{"formula": "rearranged form of amorphous Si3N4 with NH2 and NH", "case": "recoil ejection of N from the surface, kick along the outward normal to the N atom, which has 3 N-Si bonds to the surface and lies 2.80 Å below the highest atom, 1.16 nm² cell at 0 K, one trajectory after a recoil of 11.79 eV", "xc": "r²SCAN molecular dynamics", "remark": "a learned potential made the glass", "rise of the N (at 4.35 fs) [Å]": 0.54, "rise of the N (at 9.57 fs) [Å]": 1.06, "rise of the N (at 17.35 fs) [Å]": 1.57, "rise of the N (at 27.85 fs) [Å]": 2.03, "rise of the N (at 41.35 fs) [Å]": 2.51, "rise of the N (at 57.85 fs) [Å]": 3.03}